Relaxed structures from a DFT study of a Si dangling bond (backed by three Si, a model of the Pb1 centre) near the interface of Si4O5N2 on Si(001)

They can include metastable forms and reference structures, such as a clean host or a free molecule. Learned potentials proposed many of the starting structures, and made any amorphous part.

A reaction's end (H6N22O54Si154, charge +1, net moment 1 μB), relaxed in r2SCAN:
236
Lattice="11.5491 0 0 0 11.5491 0 -0.5436 -0.5228 28.8671" pbc="T T T"
O 11.132 7.362 0.219
O 0.382 11.371 0.244
O 3.295 11.276 0.327
Si 10.293 11.459 0.48
Si 2.186 3.498 0.619
Si 9.327 3.854 0.567
O 5.093 6.006 0.581
Si 4.791 7.572 0.6
Si 4.943 11.255 0.613
Si 5.198 3.267 0.827
Si 1.345 7.485 0.893
Si 9.512 7.499 1.07
Si 1.818 11.325 1.085
H 3.476 7.771 1.255
O 5.968 8.147 1.548
Si 9.563 1.804 1.814
Si 5.436 5.218 2.034
Si 1.703 5.442 2.007
Si 9.55 9.637 1.982
Si 5.477 1.446 2.128
Si 1.827 1.788 2.217
Si 9.376 5.522 2.226
Si 5.611 9.642 2.212
Si 1.676 9.366 2.298
Si 7.575 1.72 3.254
Si 11.349 1.849 3.412
Si 7.365 5.622 3.397
Si 7.616 9.665 3.426
Si 11.364 5.523 3.474
Si 3.594 5.553 3.465
Si 3.682 1.683 3.612
Si 3.663 9.421 3.568
Si 11.292 9.483 3.564
Si 7.478 3.654 4.716
Si 7.482 7.607 4.71
Si 11.345 -0.084 4.814
Si 7.577 -0.05 4.832
Si 11.329 7.492 4.82
Si 3.659 3.66 4.88
Si 11.349 3.666 4.889
Si 3.66 7.474 4.855
Si 3.621 11.331 4.933
Si 9.386 7.52 6.147
Si 9.459 -0.105 6.215
Si 1.731 3.662 6.236
Si 5.61 3.667 6.183
Si 9.379 3.684 6.172
Si 1.711 7.517 6.186
Si 5.61 7.541 6.168
Si 1.685 11.397 6.222
Si 5.614 11.387 6.174
Si 5.586 1.743 7.549
Si 5.623 5.611 7.537
Si 9.399 5.614 7.545
Si 1.694 9.457 7.532
Si 5.595 9.465 7.538
Si 9.426 9.469 7.515
Si 1.727 1.747 7.592
Si 9.428 1.786 7.588
Si 1.728 5.609 7.575
Si 3.667 1.741 8.915
Si 7.493 1.74 8.927
Si 11.361 1.76 8.945
Si 3.681 5.621 8.911
Si 7.507 5.616 8.942
Si 11.339 5.616 8.924
Si 3.633 9.483 8.867
Si 7.514 9.475 8.904
Si 11.343 9.472 8.902
Si -0.187 -0.173 10.309
Si 3.648 -0.179 10.28
Si 7.5 -0.173 10.313
Si -0.181 3.677 10.287
Si 3.672 3.666 10.256
Si 7.494 3.664 10.264
Si -0.186 7.573 10.27
Si 3.648 7.584 10.251
Si 7.513 7.569 10.275
Si 1.761 3.649 11.635
Si 9.421 3.627 11.601
Si 5.581 3.677 11.63
Si 9.448 7.594 11.621
Si 5.569 7.65 11.609
Si 1.752 -0.18 11.684
Si 5.55 -0.171 11.664
Si 9.438 -0.165 11.674
Si 1.737 7.549 11.652
Si 9.467 5.599 12.832
Si 5.525 5.687 12.849
Si 5.552 1.75 13.018
Si 9.431 1.75 13.05
Si 1.747 5.578 12.963
Si 1.738 1.746 13.059
Si 1.796 9.452 13.077
Si 5.604 9.513 13.112
Si 9.436 9.483 13.068
Si 7.506 5.767 14.041
Si -0.226 5.43 14.244
Si 3.685 5.666 14.313
Si -0.195 1.7 14.438
Si 7.471 1.719 14.381
Si 3.665 1.804 14.441
Si -0.163 9.41 14.393
Si 3.704 9.45 14.53
Si 7.547 9.614 14.514
Si 7.323 3.854 15.29
Si -0.134 7.356 15.526
Si 7.522 7.539 15.594
Si -0.188 -0.248 15.806
Si 3.732 -0.11 15.821
Si -0.271 3.607 15.832
Si 3.606 3.801 15.751
Si 3.728 7.466 15.879
Si 7.617 -0.023 16.054
Si 9.065 3.855 16.751
Si 5.619 4.437 16.808
Si 9.481 7.079 16.78
Si 1.676 6.877 16.931
Si 1.743 0.167 17.026
H 1.722 1.666 17.033
Si 5.776 6.79 16.959
Si 1.695 4.369 17.064
Si 5.581 -0.053 17.315
N 9.285 5.423 17.422
Si 9.678 -0.048 17.472
O 8.304 2.751 17.777
O 1.362 7.839 18.235
O 5.367 10.103 18.222
N 5.654 1.335 18.431
O 6.043 3.944 18.353
N 9.767 7.632 18.42
O 10.25 1.117 18.515
O 6.283 6.964 18.519
O 9.462 10.235 18.468
Si 6.905 2.589 18.608
O 1.972 3.711 18.551
Si 9.701 6.004 18.955
Si 1.846 -0.057 19.363
Si 9.381 8.935 19.428
O 11.132 5.441 19.472
N 3.562 -0.109 19.622
O 3.412 8.663 19.567
Si 4.428 9.932 19.562
Si 1.803 8.372 19.691
Si 4.544 1.315 19.792
Si 7.137 7.054 19.896
Si 10.869 1.327 20.02
N 1.048 1.486 19.951
Si 1.925 3.037 20.029
N 7.797 8.656 20.029
O 7.414 2.304 20.11
N 8.491 5.922 20.14
N 1.183 9.99 20.06
N 3.49 2.526 20.565
O 1.358 7.101 20.689
O 7.56 -0.316 20.83
Si 0.454 5.698 20.822
O 10.367 9.029 20.771
O 5.408 9.694 20.829
O 10.592 0.001 20.896
O 10.145 2.511 20.872
O 1.334 4.293 20.98
H 6.154 6.822 20.957
Si 7.013 9.732 21.086
Si 7.053 1.176 21.241
Si -0.111 10.206 21.175
N 5.372 1.156 21.347
Si 9.029 5.641 21.739
N 10.764 5.866 22.049
H 2.898 0.544 22.096
Si 3.887 1.624 22.069
Si 9.262 2.669 22.245
O 8.64 4.156 22.245
O 8.007 1.651 22.458
O 8.136 6.681 22.604
O 7.318 9.255 22.625
O 0.525 10.415 22.669
Si 7.254 7.804 23.34
O 5.673 7.389 23.397
O 10.204 2.439 23.532
O 3.968 2.068 23.642
H 1.361 4.834 23.719
Si 10.983 6.169 23.729
O 10.79 7.752 24.091
Si 1.014 10.924 24.152
N 0.902 5.502 24.326
O 3.248 8.054 24.344
O 2.521 -0.037 24.363
H 7.138 4.364 24.45
O 9.699 5.535 24.522
O 0.069 0.576 24.67
Si 4.735 7.501 24.707
Si 3.596 1.063 24.904
Si 10.488 1.691 24.926
N 7.861 7.753 24.955
N 0.891 9.498 25.094
N 7.171 4.963 25.264
Si 10.921 8.789 25.332
O 4.92 0.282 25.42
O 4.655 6.041 25.447
Si 8.434 6.108 25.358
O 9.799 9.939 25.442
Si 2.211 8.526 25.522
O 9.203 0.95 25.584
N 5.398 8.631 25.825
O 10.957 2.84 25.958
Si 1.409 5.588 25.97
Si 7.074 8.848 26.049
N 7.276 10.567 26.017
O 3.061 1.982 26.127
Si 5.787 5.17 26.245
Si 8.898 11.047 26.228
O 1.832 7.124 26.265
O 2.525 4.506 26.407
Si 5.935 -0.073 26.648
O 2.972 9.473 26.576
O 10.924 7.972 26.742
N 5.131 3.696 26.835
Si 3.433 3.305 27.017
N 0.059 5.28 27.018
N 8.94 6.204 27.002
Si 4.434 9.132 27.135
O 6.493 1.296 27.314
Si -0.379 3.632 27.334
Si 10.539 6.547 27.393
O 6.359 6.059 27.514
O 7.475 8.418 27.579
O 9.198 -0.496 27.828
Si 6.103 2.75 27.945
N 5.102 10.535 27.878
Si 7.699 6.852 27.99
O 0.741 2.802 28.14
O 4.206 7.861 28.107
O 9.946 3.669 28.363
O 7.473 3.436 28.461
N 3.197 2.974 28.727

A reaction's end (H6N22O54Si154, charge +1, net moment 1 μB), relaxed in HSE06:
236
Lattice="11.5491 0 0 0 11.5491 0 -0.5436 -0.5228 28.8671" pbc="T T T"
O 11.134 7.356 0.225
O 3.289 11.274 0.346
O 0.375 11.375 0.269
Si 10.29 11.459 0.503
Si 2.186 3.504 0.626
Si 9.327 3.843 0.573
O 5.095 6.018 0.605
Si 4.791 7.581 0.629
Si 4.935 11.254 0.62
Si 5.184 3.277 0.831
Si 1.332 7.48 0.909
Si 9.518 7.497 1.069
Si 1.814 11.327 1.1
H 3.483 7.782 1.301
O 5.968 8.154 1.574
Si 9.566 1.803 1.834
Si 5.433 5.221 2.048
Si 1.706 5.439 2.025
Si 9.554 9.635 1.997
Si 5.471 1.452 2.13
Si 1.832 1.792 2.227
Si 9.379 5.518 2.228
Si 5.61 9.649 2.227
Si 1.672 9.369 2.311
Si 7.572 1.721 3.26
Si 11.354 1.852 3.424
Si 7.369 5.62 3.406
Si 7.618 9.667 3.435
Si 11.363 5.52 3.483
Si 3.594 5.557 3.479
Si 3.685 1.685 3.622
Si 3.661 9.422 3.578
Si 11.293 9.482 3.579
Si 7.48 3.653 4.723
Si 7.485 7.607 4.715
Si 11.347 -0.082 4.823
Si 7.579 -0.047 4.838
Si 11.331 7.49 4.828
Si 3.661 3.662 4.888
Si 11.35 3.667 4.901
Si 3.661 7.477 4.866
Si 3.621 11.332 4.941
Si 9.461 -0.102 6.221
Si 1.734 3.664 6.244
Si 5.613 3.669 6.189
Si 9.379 3.684 6.179
Si 1.712 7.517 6.194
Si 5.613 7.543 6.173
Si 9.386 7.52 6.153
Si 1.687 11.399 6.229
Si 5.616 11.388 6.178
Si 5.626 5.613 7.541
Si 9.401 5.615 7.549
Si 1.696 9.459 7.536
Si 5.598 9.468 7.542
Si 9.428 9.47 7.517
Si 1.729 1.749 7.597
Si 5.589 1.744 7.552
Si 9.431 1.787 7.594
Si 1.731 5.611 7.581
Si 3.67 1.742 8.917
Si 7.495 1.74 8.929
Si 11.363 1.762 8.948
Si 3.684 5.624 8.914
Si 7.509 5.618 8.944
Si 11.341 5.618 8.927
Si 3.636 9.485 8.868
Si 7.517 9.478 8.905
Si 11.345 9.475 8.904
Si -0.184 -0.172 10.31
Si 3.651 -0.178 10.281
Si 7.503 -0.171 10.315
Si -0.178 3.679 10.287
Si 3.675 3.668 10.255
Si 7.498 3.666 10.263
Si -0.184 7.576 10.269
Si 3.65 7.588 10.251
Si 7.515 7.571 10.275
Si 9.424 3.629 11.598
Si 1.764 3.652 11.633
Si 5.585 3.676 11.626
Si 9.45 7.598 11.62
Si 5.571 7.654 11.606
Si 1.755 -0.178 11.684
Si 5.553 -0.17 11.664
Si 9.442 -0.162 11.673
Si 1.738 7.553 11.65
Si 9.473 5.602 12.826
Si 5.527 5.688 12.839
Si 5.555 1.752 13.014
Si 9.434 1.754 13.046
Si 1.75 5.582 12.958
Si 1.741 1.75 13.055
Si 1.797 9.454 13.076
Si 5.607 9.514 13.11
Si 9.438 9.486 13.067
Si 7.508 5.769 14.027
Si -0.222 5.436 14.239
Si 3.69 5.667 14.303
Si -0.192 1.708 14.432
Si 7.474 1.721 14.376
Si 3.668 1.806 14.434
Si -0.161 9.414 14.391
Si 3.706 9.45 14.525
Si 7.549 9.618 14.511
Si 7.328 3.86 15.278
Si -0.131 7.358 15.524
Si 7.527 7.535 15.58
Si 3.61 3.804 15.739
Si -0.188 -0.239 15.798
Si 3.73 -0.107 15.812
Si -0.269 3.615 15.823
Si 3.737 7.462 15.867
Si 7.615 -0.018 16.05
Si 9.065 3.862 16.744
Si 5.622 4.441 16.791
Si 9.48 7.073 16.772
Si 1.687 6.873 16.918
Si 1.742 0.187 17.012
H 1.722 1.687 17.001
Si 5.785 6.79 16.951
Si 1.7 4.371 17.051
Si 5.573 -0.044 17.311
N 9.29 5.424 17.423
Si 9.677 -0.041 17.465
O 8.296 2.751 17.756
O 1.391 7.83 18.227
O 5.36 10.117 18.217
O 6.039 3.942 18.333
N 5.645 1.344 18.419
N 9.753 7.638 18.407
O 9.46 10.236 18.449
O 10.245 1.115 18.515
O 1.97 3.718 18.54
O 6.297 6.971 18.507
Si 6.9 2.591 18.591
Si 9.698 6.016 18.953
Si 1.847 -0.045 19.349
Si 9.381 8.945 19.415
O 11.126 5.462 19.477
N 3.559 -0.097 19.612
O 3.42 8.675 19.571
Si 4.428 9.948 19.559
Si 1.815 8.377 19.681
Si 4.539 1.327 19.782
N 1.047 1.494 19.937
Si 7.143 7.07 19.888
Si 10.871 1.325 20.016
Si 1.922 3.047 20.018
N 7.8 8.672 20.026
N 1.192 9.995 20.041
O 7.412 2.301 20.09
N 8.493 5.941 20.142
N 3.483 2.531 20.559
O 1.362 7.113 20.682
O 10.378 9.037 20.747
O 7.557 -0.308 20.849
Si 0.455 5.714 20.82
O 5.41 9.71 20.822
O 10.609 -0.002 20.889
O 10.147 2.495 20.882
H 6.154 6.843 20.946
O 1.331 4.306 20.966
Si 7.011 9.739 21.087
Si 7.046 1.188 21.23
Si -0.097 10.204 21.161
N 5.367 1.172 21.33
Si 9.033 5.654 21.739
N 10.768 5.887 22.05
H 2.901 0.539 22.086
Si 3.882 1.626 22.058
Si 9.259 2.67 22.247
O 8.66 4.164 22.231
O 7.987 1.675 22.449
O 8.128 6.681 22.606
O 7.308 9.249 22.62
O 0.537 10.403 22.657
Si 7.244 7.803 23.339
O 5.665 7.392 23.402
O 10.178 2.428 23.547
O 3.971 2.06 23.632
H 1.355 4.84 23.715
Si 10.978 6.176 23.733
O 10.787 7.752 24.114
Si 1.013 10.918 24.141
N 0.89 5.497 24.327
O 2.512 -0.025 24.356
O 3.251 8.047 24.353
H 7.144 4.358 24.464
O 9.69 5.542 24.515
O 0.054 0.56 24.651
Si 4.737 7.498 24.717
Si 3.597 1.064 24.896
Si 10.481 1.676 24.932
N 7.847 7.754 24.955
N 0.895 9.495 25.09
N 7.175 4.963 25.271
O 4.911 0.271 25.42
Si 8.432 6.115 25.355
Si 10.927 8.787 25.352
O 4.668 6.04 25.454
Si 2.21 8.516 25.525
O 9.797 9.924 25.483
O 9.208 0.933 25.605
N 5.392 8.627 25.838
O 10.962 2.817 25.967
Si 1.402 5.579 25.969
N 7.271 10.564 26.034
O 3.077 1.989 26.119
Si 7.067 8.847 26.055
Si 5.796 5.171 26.254
O 1.828 7.112 26.258
Si 8.894 11.038 26.256
O 2.521 4.501 26.4
O 2.965 9.453 26.588
Si 5.92 -0.079 26.652
N 5.132 3.702 26.845
O 10.947 7.967 26.758
Si 3.435 3.309 27.015
N 0.055 5.269 27.02
N 8.948 6.216 26.995
Si 4.428 9.125 27.149
O 6.464 1.292 27.317
Si -0.387 3.622 27.337
Si 10.546 6.544 27.396
O 6.373 6.051 27.523
O 7.475 8.414 27.58
O 9.187 -0.499 27.855
N 5.09 10.533 27.885
Si 6.092 2.745 27.954
Si 7.708 6.853 27.986
O 4.206 7.867 28.137
O 0.726 2.807 28.163
O 9.928 3.659 28.352
O 7.463 3.408 28.487
N 3.189 2.985 28.725
